{"formula": "Sc2S2Se", "sg": "R-3m", "xc": "rMS-RPBEl", "calculated direct band gap [eV]": 2.550}
{"formula": "K₂Sn₂O₅", "sg": "C2/m, no. 12", "xc": "HSE06 hybrid DFT", "onset of the high-absorption region (α ≥ 10/μm) [eV]": 4.240, "R at 589 nm [%]": 7.759, "n(589 nm)": 1.772, "k at 589 nm": 0.000, "n(193 nm)": 1.795, "k at 193 nm": 0.550}